Computed values

When MgB2O4(110) surface (space group P21/c) is calculated with r²SCAN, the surface formation energy is 1.1 J m⁻².